DFT results

When TbSnGe(021) surface in #63 is calculated with DFT-r2SCAN, the work function is 4.4 eV.